Relaxed structures from a DFT study of interstitial O near the interface of monoclinic HfO2(001) on amorphous SiO2

They can include metastable forms and reference structures, such as a clean host or a free molecule. Learned potentials proposed many of the starting structures, and made any amorphous part.

A periodic cell (Hf50O179Si39), relaxed in r2SCAN:
268
Lattice="11.4649 0 0 0.1224 11.5557 0 0 0 26.6217" pbc="T T T"
O 0.462 4.085 0.048
O 10.403 1.843 0.13
O 2.775 8.643 0.085
O 7.839 8.828 0.127
O 3.322 11.324 0.072
O 1.075 6.742 0.179
O 6.085 4.163 0.294
O 2.672 2.295 0.482
O 9.584 5.298 0.535
O 0.487 9.339 0.49
O 7.311 0.237 0.673
O 5.368 7.022 0.768
Hf 5.526 11.395 0.78
Hf 3.456 6.786 0.943
Hf 9.905 9.022 0.972
Hf 0.693 2.24 1.222
Hf 7.69 4.493 1.236
Hf 9.008 0.779 1.41
Hf 4.654 3.2 1.372
Hf 2.32 10.107 1.539
Hf 0.066 5.59 1.58
O 3.539 4.899 1.736
Hf 6.755 7.965 1.699
O 1.11 0.32 1.773
O 8.228 2.688 1.808
O 10.566 7.364 1.999
O 5.836 9.716 1.951
O 5.405 1.471 2.38
O 10.057 10.694 2.4
O 0.848 3.782 2.541
O 7.69 6.159 2.469
O 3.233 8.376 2.562
O 8.552 8.666 2.732
O 3.84 10.992 2.706
O 10.742 1.755 2.752
O 6.227 4.03 2.817
O 1.632 6.29 2.796
O 3.472 2.859 3.221
O 10.277 5.126 3.237
O 8.074 0.564 3.305
O 1.19 9.745 3.27
O 5.826 7.572 3.519
Hf 0.148 0.014 3.653
Hf 7.084 2.31 3.693
Hf 2.563 4.627 3.689
Hf 9.445 6.978 3.716
Hf 4.786 9.351 3.747
Hf 3.919 1.065 4.024
Hf 1.725 7.94 4.126
Hf 8.613 10.301 4.104
Hf 10.809 3.359 4.156
Hf 6.267 5.683 4.182
O 1.888 0.782 4.398
O 8.803 3.053 4.499
O 4.269 5.387 4.473
O 6.606 10.021 4.476
O 11.182 7.562 4.56
O 5.814 1.314 5.036
O 10.498 10.553 5.046
O 1.265 3.637 5.097
O 8.177 5.929 5.122
O 3.601 8.243 5.16
O 11.105 1.471 5.338
O 4.314 10.73 5.327
O 6.553 3.78 5.382
O 2.013 6.082 5.405
O 8.908 8.388 5.38
O 3.55 2.049 5.9
O 1.32 8.977 5.918
O 8.235 11.296 5.939
O 10.456 4.382 5.967
O 5.914 6.582 6.066
Hf 1.548 1.737 6.282
Hf 8.438 4.058 6.348
Hf 10.811 8.618 6.345
Hf 6.233 10.96 6.296
Hf 3.882 6.356 6.375
Hf 9.866 0.412 6.71
Hf 5.276 2.745 6.716
Hf 3.067 9.65 6.741
Hf 0.737 5.06 6.786
Hf 7.663 7.343 6.794
O 2.103 11.446 7.034
O 8.931 2.232 7.119
O 4.325 4.528 7.132
O 6.681 9.122 7.102
O 11.285 6.856 7.232
O 10.85 10.274 7.644
O 6.179 1.049 7.657
O 1.624 3.35 7.711
O 8.549 5.651 7.774
O 3.974 7.954 7.766
O 0.068 1.29 7.947
O 4.746 10.52 7.922
O 6.984 3.63 7.988
O 2.413 5.918 8.036
O 9.323 8.19 8.04
O 8.803 0.082 8.528
O 4.25 2.43 8.543
O 1.977 9.298 8.507
O 11.133 4.709 8.626
O 6.644 7.035 8.69
Hf 7.888 1.876 8.899
Hf 5.643 8.807 8.94
Hf 1.064 11.116 8.875
Hf 3.299 4.212 8.975
Hf 10.211 6.515 9.076
Hf 4.683 0.594 9.283
Hf 0.144 2.893 9.372
Hf 7.087 5.205 9.434
Hf 9.364 9.831 9.358
Hf 2.477 7.553 9.453
O 2.685 0.248 9.664
O 7.376 9.524 9.729
O 5.079 4.901 9.847
O 9.618 2.449 9.854
O 0.512 7.099 9.921
O 6.579 0.829 10.244
O 11.246 10.123 10.2
O 2.012 3.17 10.307
O 8.952 5.377 10.403
O 4.415 7.731 10.388
O 0.443 0.991 10.544
O 7.315 3.292 10.523
O 5.119 10.229 10.507
O 2.813 5.6 10.632
O 9.676 7.907 10.747
O 4.305 1.607 11.069
O 2.1 8.834 11.111
O 8.962 10.939 11.143
O 11.244 3.871 11.26
Hf 2.3 1.206 11.529
O 6.711 6.116 11.537
Hf 9.206 3.631 11.582
Hf 4.707 5.918 11.624
Hf 7.052 10.445 11.602
Hf 0.111 8.23 11.721
Hf 6.125 2.18 11.781
Hf 10.751 11.516 11.831
Hf 3.844 9.462 11.9
Hf 1.551 4.583 12.037
Hf 8.418 7.028 12.403
O 7.523 8.753 12.392
O 3.025 11.143 12.351
O 5.007 3.845 12.454
O 1.469 6.867 12.582
O 11.009 9.817 12.713
O 9.646 1.652 12.762
O 7.213 0.656 12.865
O 2.542 2.881 12.854
O 7.605 3.062 13.03
O 4.016 7.707 13
O 0.702 0.651 13.14
O 9.347 4.921 13.108
O 5.458 10.499 13.081
O 10.498 7.045 13.18
O 3.296 5.384 13.266
Si 4.01 3.098 13.527
O 4.791 1.589 13.6
Si 8.261 1.696 13.615
Si 2.728 6.876 13.593
O 0.48 4.762 13.667
Si 10.587 5.557 13.96
Si 5.049 0.042 14.237
O 1.626 9.817 14.261
O 8.157 6.964 14.403
Si 0.856 11.284 14.46
O 3.959 3.545 15.03
O 10.809 11.02 15.036
O 2.328 7.395 15.076
O 3.947 11.034 15.085
O 8.246 1.667 15.234
O 6.169 0.233 15.375
Si 1.633 8.79 15.535
O 10.413 5.335 15.563
O 1.542 0.411 15.713
O 8.976 9.152 15.688
Si 8.296 7.662 15.833
O 11.544 8.625 15.932
Si 10.407 9.795 16.035
Si 6.95 1.366 16.206
Si 2.923 11.123 16.315
O 6.051 2.712 16.43
Si 4.674 3.587 16.462
O 6.824 7.776 16.469
O 2.459 9.598 16.688
O 4.876 5.158 16.76
O 9.125 6.894 17.031
Si 10.328 5.819 17.106
O 3.565 2.981 17.456
O 0.262 6.514 17.532
O 10.455 10.403 17.516
O 3.454 0.32 17.573
O 7.351 0.748 17.641
O 4.628 7.701 17.694
Si 6.148 8.297 17.822
Si 4.285 6.123 17.927
O 6.446 9.877 17.862
O 2.711 5.907 18.114
O 10.107 4.683 18.295
Si 3.195 1.715 18.368
Si 1.307 6.368 18.748
Si 7.205 11.059 18.668
O 1.65 1.751 18.803
Si 10.246 10.627 19.089
O 5.067 5.622 19.25
O 6.698 7.699 19.241
O 8.637 10.669 19.333
O 10.873 0.432 19.525
O 1.521 7.778 19.488
O 4.226 1.797 19.594
Si 10.803 4.418 19.778
O 0.711 5.286 19.794
O 6.161 11.411 19.835
O 10.95 9.421 19.919
Si 0.537 1.501 19.958
O 11.194 2.888 20.122
Si 6.185 6.422 20.09
O 7.434 5.462 20.391
Si 0.959 8.956 20.413
O 2.036 10.181 20.362
Si 5.061 0.862 20.605
O 9.848 4.881 21.012
O 1.368 0.974 21.282
O 6.071 1.78 21.449
O 3.931 0.069 21.46
O 5.446 6.809 21.492
Si 2.483 11.239 21.528
Si 8.38 5.066 21.641
O 5.232 4.18 21.995
O 0.871 8.449 21.961
O 7.791 3.682 22.303
Si 6.3 3.033 22.417
Si 5.008 5.682 22.571
O 8.3 6.277 22.746
O 2.299 10.447 22.949
O 3.508 5.799 23.099
Si 1.132 9.35 23.275
O 11.422 10.477 23.486
O 10.173 9.793 23.834
O 5.989 2.437 23.902
O 5.972 5.824 23.863
Si 7.34 6.637 24.023
O 1.639 4.661 24.349
O 7.005 8.19 24.294
O 9.84 0.792 24.407
O 11.144 2.975 24.419
O 3.44 1.427 24.575
Si 3.153 5.155 24.555
O 1.241 8.415 24.576
O 7.906 10.566 24.625
O 10.637 5.497 24.756
Si 9.45 10.877 24.848
Si 4.732 2.406 24.901
O 4.082 3.877 24.935
Si 0.259 4.348 25.058
Si 10.956 1.606 25.213
O 8.07 6.045 25.351
Si 7.053 9.407 25.379
O 1.002 1.042 25.63
O 3.37 6.213 25.701
Si 9.624 6.217 25.786
Si 2.637 1.088 25.948
O 5.695 10.091 25.866
O 10.071 7.73 26.008
Si 1.272 8.231 26.181
O 5.125 1.816 26.38
O 9.8 10.787 26.432

A periodic cell (Hf50O179Si39), relaxed in r2SCAN:
268
Lattice="11.4649 0 0 0.1224 11.5557 0 0 0 26.6217" pbc="T T T"
O 10.563 1.788 0.079
O 0.537 4.056 0.052
O 2.891 8.65 0.076
O 8.04 8.759 0.104
O 3.501 11.279 0.113
O 1.237 6.724 0.218
O 6.048 4.162 0.265
O 2.722 2.238 0.433
O 9.653 5.309 0.509
O 0.595 9.299 0.533
O 7.477 0.285 0.581
Hf 5.7 11.406 0.664
O 5.475 7.019 0.76
Hf 3.552 6.774 0.908
Hf 7.704 4.557 1.123
Hf 10 9.107 1.051
Hf 0.794 2.241 1.238
Hf 9.111 0.866 1.387
Hf 4.685 3.182 1.355
Hf 0.104 5.585 1.545
Hf 2.415 10.088 1.558
O 8.297 2.756 1.739
O 3.564 4.897 1.722
Hf 6.833 8.003 1.679
O 1.206 0.316 1.792
O 10.603 7.373 1.946
O 5.883 9.754 1.897
O 5.466 1.456 2.344
O 7.748 6.176 2.427
O 10.125 10.731 2.372
O 0.893 3.785 2.539
O 3.292 8.352 2.56
O 10.806 1.758 2.741
O 8.617 8.707 2.742
O 6.269 4.048 2.781
O 1.639 6.279 2.832
O 3.852 10.962 2.798
O 3.501 2.847 3.199
O 10.338 5.148 3.231
O 8.137 0.603 3.259
O 1.234 9.739 3.272
O 5.905 7.598 3.494
Hf 0.225 0.02 3.657
Hf 7.124 2.341 3.656
Hf 2.604 4.636 3.683
Hf 9.49 6.983 3.7
Hf 4.838 9.361 3.751
Hf 3.973 1.066 4.02
Hf 10.851 3.377 4.147
Hf 6.314 5.695 4.149
Hf 1.771 7.934 4.122
Hf 8.65 10.346 4.1
O 1.937 0.793 4.415
O 8.844 3.064 4.48
O 4.313 5.407 4.453
O 11.216 7.584 4.542
O 6.652 10.054 4.459
O 5.865 1.343 5.014
O 10.538 10.573 5.031
O 1.305 3.653 5.095
O 8.219 5.945 5.094
O 3.65 8.261 5.154
O 11.15 1.487 5.336
O 6.592 3.803 5.363
O 2.061 6.094 5.416
O 8.943 8.404 5.376
O 4.375 10.739 5.354
O 3.593 2.063 5.894
O 1.359 8.979 5.918
O 8.273 11.326 5.923
O 10.492 4.394 5.957
O 5.956 6.598 6.042
Hf 1.59 1.751 6.285
Hf 8.474 4.07 6.334
Hf 10.845 8.63 6.336
Hf 6.272 10.974 6.302
Hf 3.928 6.368 6.371
Hf 9.905 0.434 6.705
Hf 5.315 2.764 6.705
Hf 3.101 9.662 6.741
Hf 0.772 5.074 6.783
Hf 7.696 7.358 6.778
O 2.135 11.457 7.038
O 8.964 2.251 7.119
O 4.362 4.544 7.131
O 6.712 9.137 7.097
O 11.309 6.866 7.223
O 6.206 1.062 7.648
O 10.877 10.288 7.633
O 1.652 3.363 7.708
O 8.572 5.664 7.756
O 4.002 7.964 7.762
O 0.096 1.301 7.948
O 4.778 10.529 7.934
O 7.011 3.64 7.982
O 2.442 5.926 8.041
O 9.349 8.203 8.035
O 8.821 0.092 8.514
O 4.275 2.441 8.534
O 2.005 9.308 8.508
O 11.153 4.718 8.619
O 6.663 7.043 8.679
Hf 7.907 1.886 8.897
Hf 5.663 8.815 8.943
Hf 1.084 11.122 8.875
Hf 3.319 4.219 8.975
Hf 10.227 6.524 9.068
Hf 4.699 0.608 9.282
Hf 0.159 2.904 9.371
Hf 7.099 5.215 9.429
Hf 9.377 9.843 9.352
Hf 2.492 7.562 9.454
O 2.702 0.259 9.665
O 7.391 9.537 9.727
O 9.634 2.448 9.86
O 5.094 4.901 9.857
O 0.526 7.11 9.917
O 6.589 0.845 10.243
O 11.256 10.133 10.197
O 2.023 3.181 10.301
O 8.963 5.38 10.391
O 4.429 7.74 10.391
O 0.456 0.998 10.545
O 7.327 3.299 10.527
O 5.134 10.236 10.513
O 2.829 5.606 10.639
O 9.688 7.914 10.74
O 4.314 1.622 11.07
O 2.107 8.843 11.111
O 8.966 10.959 11.135
O 11.251 3.875 11.259
Hf 2.31 1.212 11.53
O 6.717 6.122 11.527
Hf 9.211 3.633 11.586
Hf 4.711 5.923 11.633
Hf 7.058 10.46 11.604
Hf 0.113 8.246 11.717
Hf 6.13 2.197 11.789
Hf 10.752 11.536 11.831
Hf 3.852 9.469 11.902
Hf 1.552 4.595 12.038
Hf 8.416 7.035 12.395
O 7.527 8.763 12.383
O 3.025 11.147 12.353
O 5.006 3.855 12.486
O 1.465 6.874 12.572
O 11.002 9.833 12.707
O 9.64 1.659 12.788
O 2.537 2.89 12.846
O 7.209 0.67 12.872
O 7.607 3.075 13.041
O 4.007 7.716 13.008
O 0.697 0.658 13.146
O 9.354 4.937 13.094
O 5.457 10.505 13.086
O 10.491 7.068 13.19
O 3.29 5.394 13.278
Si 3.996 3.1 13.543
O 4.778 1.594 13.606
Si 8.251 1.708 13.639
Si 2.716 6.885 13.597
O 0.478 4.779 13.668
Si 10.586 5.575 13.956
Si 5.03 0.045 14.241
O 1.595 9.82 14.268
O 8.102 6.938 14.381
Si 0.833 11.291 14.466
O 10.785 11.036 15.047
O 3.881 3.514 15.055
O 2.291 7.401 15.075
O 3.925 11.032 15.084
O 8.206 1.678 15.262
O 6.143 0.24 15.384
Si 1.597 8.796 15.541
O 10.393 5.355 15.557
O 8.941 9.147 15.574
O 1.522 0.412 15.718
Si 8.254 7.673 15.792
O 11.51 8.648 15.954
Si 10.346 9.796 16.01
Si 6.895 1.384 16.225
Si 2.901 11.12 16.315
O 6 2.736 16.419
Si 4.608 3.583 16.483
O 6.794 7.801 16.452
O 2.436 9.596 16.69
O 4.787 5.159 16.769
O 9.105 6.943 16.998
Si 10.293 5.854 17.094
O 3.536 2.972 17.515
O 0.239 6.516 17.536
O 10.259 10.366 17.503
O 3.42 0.32 17.577
O 7.222 0.784 17.689
O 4.595 7.704 17.688
Si 6.109 8.31 17.806
O 6.357 9.898 17.837
Si 4.251 6.134 17.952
O 2.682 5.95 18.198
O 10.023 4.734 18.283
Si 3.091 1.695 18.381
O 1.517 1.717 18.715
Si 7.052 11.08 18.697
Si 1.246 6.366 18.785
Si 10.083 10.608 19.077
O 5.084 5.639 19.247
O 6.677 7.731 19.228
O 8.483 10.697 19.371
O 10.749 0.4 19.475
O 1.37 7.756 19.579
O 4.005 1.741 19.695
Si 10.724 4.417 19.75
O 0.66 5.232 19.778
O 5.95 11.365 19.84
Si 0.403 1.489 19.876
O 10.77 9.396 19.912
O 11.049 2.864 20.02
Si 6.191 6.452 20.091
O 7.453 5.52 20.409
O 1.836 10.159 20.428
Si 0.76 8.936 20.471
Si 4.846 0.776 20.673
O 9.823 4.865 21.027
O 1.209 1.018 21.225
O 5.883 1.675 21.508
O 5.458 6.811 21.504
O 3.832 11.544 21.547
Si 2.227 11.246 21.581
Si 8.349 5.005 21.652
O 5.209 4.159 21.905
O 0.606 8.472 22.022
O 7.743 3.566 22.165
Si 6.235 2.985 22.359
Si 4.997 5.645 22.53
O 8.267 6.097 22.871
O 3.497 5.778 23.045
O 1.781 10.585 23.011
Si 0.783 9.326 23.384
O 5.995 2.495 23.892
O 5.917 5.686 23.863
O 10.828 9.877 23.878
Si 7.285 6.462 24.136
O 10.046 0.7 24.337
O 0.068 2.796 24.399
O 1.608 4.879 24.382
O 6.946 8.017 24.384
O 8.281 10.266 24.432
Si 3.171 5.19 24.53
O 3.514 1.338 24.564
O 1.321 8.399 24.597
O 10.506 5.136 24.72
O 9.652 7.552 24.711
Si 9.784 10.723 24.744
Si 4.737 2.405 24.88
O 3.978 3.823 24.893
Si 0.328 4.249 25.054
Si 11.162 1.463 25.189
Si 7.296 9.309 25.303
O 7.954 5.802 25.502
O 1.129 0.766 25.623
Si 9.591 6.09 25.642
O 3.525 6.228 25.662
O 6.004 10.142 25.764
Si 2.735 0.982 25.945
O 10.345 7.589 26.06
Si 1.388 8.216 26.195
O 5.184 1.817 26.348
O 9.969 10.704 26.36

A periodic cell (Hf50O179Si39, charge +1, net moment 1 μB), relaxed in r2SCAN:
268
Lattice="11.4649 0 0 0.1224 11.5557 0 0 0 26.6217" pbc="T T T"
O 7.882 8.782 0.028
O 10.46 1.833 0.111
O 0.538 4.095 0.067
O 2.856 8.696 0.081
O 3.44 11.357 0.116
O 1.167 6.768 0.228
O 6.155 4.274 0.328
O 0.561 9.344 0.499
O 2.75 2.32 0.552
O 9.671 5.312 0.552
O 7.332 0.156 0.74
O 5.429 7.038 0.739
Hf 3.517 6.833 0.943
Hf 5.382 0.031 1.018
Hf 9.99 9.031 0.989
Hf 0.745 2.257 1.237
Hf 7.779 4.519 1.253
Hf 9.056 0.786 1.404
Hf 4.725 3.322 1.417
Hf 0.138 5.602 1.605
Hf 2.371 10.13 1.554
O 3.573 4.959 1.747
Hf 6.793 7.997 1.672
O 1.167 0.337 1.779
O 8.258 2.681 1.792
O 5.799 9.717 1.823
O 10.629 7.384 2.004
O 5.47 1.52 2.42
O 10.114 10.715 2.394
O 7.743 6.191 2.463
O 0.909 3.794 2.564
O 3.272 8.411 2.561
O 10.784 1.775 2.745
O 8.592 8.701 2.687
O 3.926 11.06 2.71
O 6.294 4.051 2.837
O 1.669 6.311 2.838
O 10.325 5.147 3.243
O 8.135 0.594 3.309
O 3.567 2.918 3.265
O 1.25 9.78 3.284
O 5.879 7.611 3.492
Hf 0.189 0.042 3.667
Hf 7.155 2.343 3.733
Hf 2.6 4.662 3.734
Hf 9.483 7 3.715
Hf 4.822 9.37 3.748
Hf 3.944 1.115 4.089
Hf 1.76 7.965 4.147
Hf 8.657 10.32 4.104
Hf 10.863 3.381 4.174
Hf 6.314 5.717 4.195
O 1.927 0.822 4.406
O 6.634 10.073 4.421
O 8.858 3.083 4.504
O 4.317 5.428 4.475
O 11.217 7.588 4.561
O 10.54 10.578 5.045
O 5.86 1.352 5.054
O 1.312 3.662 5.119
O 8.224 5.957 5.123
O 3.647 8.276 5.154
O 11.142 1.495 5.341
O 4.352 10.755 5.327
O 6.605 3.81 5.397
O 2.059 6.105 5.424
O 8.936 8.418 5.356
O 3.583 2.061 5.939
O 1.354 8.987 5.93
O 8.267 11.304 5.931
O 10.499 4.399 5.975
O 5.953 6.609 6.059
Hf 1.571 1.756 6.316
Hf 6.267 10.979 6.3
Hf 8.483 4.08 6.374
Hf 3.924 6.373 6.394
Hf 10.841 8.635 6.352
Hf 9.894 0.43 6.723
Hf 5.325 2.771 6.746
Hf 0.773 5.082 6.813
Hf 7.7 7.365 6.801
Hf 3.101 9.672 6.755
O 2.127 11.459 7.035
O 8.956 2.248 7.123
O 4.363 4.548 7.141
O 6.7 9.136 7.08
O 11.313 6.874 7.236
O 10.878 10.287 7.645
O 6.209 1.053 7.662
O 1.65 3.36 7.726
O 8.577 5.665 7.781
O 4.001 7.969 7.766
O 4.774 10.534 7.921
O 0.092 1.302 7.952
O 7.012 3.637 8.005
O 2.444 5.927 8.048
O 9.345 8.207 8.021
O 8.829 0.095 8.523
O 2.009 9.313 8.513
O 4.289 2.447 8.557
O 11.156 4.721 8.635
O 6.668 7.046 8.685
Hf 7.909 1.881 8.918
Hf 5.663 8.817 8.945
Hf 1.085 11.124 8.888
Hf 3.322 4.219 8.993
Hf 10.228 6.529 9.083
Hf 4.703 0.603 9.297
Hf 0.162 2.904 9.391
Hf 9.385 9.838 9.365
Hf 7.098 5.218 9.459
Hf 2.495 7.566 9.467
O 2.704 0.266 9.662
O 7.392 9.549 9.708
O 9.636 2.449 9.863
O 5.093 4.895 9.865
O 0.533 7.106 9.922
O 11.269 10.133 10.207
O 6.596 0.842 10.255
O 2.032 3.179 10.313
O 8.969 5.393 10.419
O 4.436 7.739 10.392
O 7.334 3.296 10.548
O 5.133 10.236 10.505
O 0.46 0.998 10.553
O 2.833 5.608 10.646
O 9.694 7.934 10.71
O 4.32 1.61 11.083
O 2.117 8.838 11.115
O 8.974 10.955 11.136
O 11.256 3.861 11.267
Hf 2.315 1.203 11.543
O 6.712 6.104 11.513
Hf 9.217 3.614 11.606
Hf 4.707 5.912 11.649
Hf 7.065 10.455 11.6
Hf 0.122 8.249 11.717
Hf 6.135 2.188 11.81
Hf 10.758 11.531 11.845
Hf 3.868 9.456 11.908
Hf 1.566 4.581 12.045
O 7.526 8.744 12.348
O 3.03 11.131 12.347
Hf 8.415 7.014 12.365
O 5.009 3.84 12.504
O 1.468 6.876 12.583
O 10.996 9.825 12.716
O 9.643 1.649 12.799
O 7.217 0.654 12.882
O 2.543 2.874 12.86
O 4.019 7.692 13.001
O 7.611 3.058 13.065
O 9.361 4.92 13.096
O 10.483 7.059 13.149
O 5.47 10.489 13.075
O 0.705 0.643 13.155
O 3.288 5.378 13.283
O 4.781 1.569 13.619
Si 4.001 3.078 13.562
Si 2.723 6.873 13.601
Si 8.255 1.688 13.659
O 0.485 4.771 13.659
Si 10.598 5.578 13.929
Si 5.042 0.015 14.245
O 8.056 6.89 14.331
O 1.608 9.803 14.263
Si 0.85 11.275 14.476
O 3.889 3.488 15.075
O 2.317 7.385 15.082
O 3.941 10.964 15.069
O 10.807 11.012 15.067
O 8.215 1.639 15.28
O 6.149 0.205 15.392
O 10.423 5.404 15.525
Si 1.605 8.774 15.534
O 8.951 9.085 15.47
O 1.56 0.398 15.712
Si 8.21 7.645 15.732
O 11.512 8.598 15.908
Si 10.337 9.732 15.963
Si 6.903 1.341 16.244
Si 2.927 11.085 16.306
O 6.014 2.697 16.435
O 6.748 7.838 16.372
Si 4.626 3.549 16.501
O 2.422 9.577 16.696
O 4.809 5.126 16.785
O 9.014 6.895 16.958
Si 10.244 5.855 17.061
O 3.494 0.282 17.547
O 3.563 2.938 17.544
O 10.178 10.229 17.474
O 0.123 6.58 17.601
O 7.217 0.727 17.706
O 4.573 7.672 17.659
Si 6.092 8.26 17.77
Si 4.192 6.112 17.92
O 6.328 9.844 17.887
O 2.606 5.954 18.06
O 10.009 4.64 18.151
Si 3.123 1.635 18.371
O 1.542 1.597 18.656
Si 7.044 11.028 18.721
Si 1.203 6.303 18.761
Si 10.059 10.48 19.047
O 6.687 7.589 19.144
O 4.924 5.625 19.279
O 10.783 0.243 19.411
O 8.474 10.625 19.388
Si 10.724 4.273 19.589
O 3.993 1.674 19.718
O 0.672 5.063 19.653
O 1.358 7.603 19.693
Si 0.403 1.366 19.787
O 11.012 2.719 19.858
O 10.736 9.255 19.874
O 5.967 11.338 19.884
Si 6.16 6.341 20.025
O 7.371 5.31 20.263
O 1.785 10.049 20.443
Si 0.709 8.828 20.491
Si 4.809 0.699 20.704
O 9.804 4.703 20.849
O 1.185 0.945 21.169
Si 8.337 4.822 21.461
O 5.553 6.74 21.49
O 3.784 11.436 21.537
O 5.776 1.579 21.635
Si 2.176 11.171 21.558
O 5.223 4.106 21.986
O 7.743 3.421 22.076
O 0.501 8.437 22.059
Si 6.234 2.903 22.398
Si 5.069 5.619 22.552
O 8.368 5.953 22.641
O 1.701 10.569 23.012
O 3.587 5.805 23.108
Si 0.731 9.302 23.399
O 6.044 5.713 23.85
Si 7.486 6.383 23.92
O 6.084 2.494 23.974
O 10.78 9.807 23.979
O 7.332 7.987 24.068
O 10.108 0.71 24.333
O 11.213 3.005 24.433
O 1.742 4.645 24.37
O 8.286 10.357 24.439
O 3.563 1.466 24.645
Si 3.237 5.192 24.574
O 1.318 8.378 24.59
O 10.776 5.543 24.777
Si 9.805 10.773 24.794
Si 4.832 2.472 24.975
O 4.162 3.93 25.017
Si 0.358 4.362 25.074
Si 7.452 9.174 25.121
Si 11.071 1.626 25.214
O 8.193 5.901 25.297
O 5.858 9.76 25.398
O 5.919 11.106 25.471
O 1.114 1.087 25.668
O 3.423 6.283 25.694
Si 9.714 6.201 25.789
Si 2.742 1.134 26.004
O 10.089 7.737 26.004
Si 1.364 8.239 26.188
O 9.885 10.774 26.418
O 5.213 1.927 26.477
